Task: estimate the B2GP-PLYP-D3(BJ)//ωB97X-D3(BJ) result for gaseous Zr(NEt2)2 (name: bis(diethylamido)zirconium) (remark: not checked against measurements; a ground state's spin is unsure; not a one-electron transition, so may not be a spectrum's first strong band).
Answer: vertical ionization energy 5.39 eV

Q: What does ωB97X-D3(BJ) give for gaseous AlOI (name: iodooxoaluminium)?
A: The Hirshfeld charge on the Al atom is 0.61 e, the Hirshfeld charge on the O atom is -0.58 e and the Hirshfeld charge on the I atom is -0.03 e.

Q: What does LAK on r²SCAN geometries give for a Ga atom (bonded to 4 O; 2.64 Å from the defect) at interstitial H (charge +1; as a hydroxyl; nearest metals Ga at 2.4 Å, Ga at 2.5 Å, Ga at 2.5 Å, Ga at 2.6 Å and Zn at 2.8 Å) in a-InGaZnO4 (low density, 5.24 g/cc) (remark: such values missed their lab check; a learned potential made the glass)?
A: The quadrupole coupling C_Q of ⁷¹Ga is -16.5 MHz.

Task: estimate the r²SCAN + a Boltzmann size-effect model result for L12-ordered CuAu3 (monocrystalline with (001) top facet, current flow in the plane of that facet and normal to [100], zero surface specularity) (remark: not checked against measurements; its bulk resistivity comes from a calculation that missed its lab check).
Answer: square-wire resistivity at 295 K (5 nm wide) 26.0 μΩ cm, square-wire resistivity at 295 K (10 nm wide) 15.4 μΩ cm and square-wire resistivity at 295 K (20 nm wide) 10.0 μΩ cm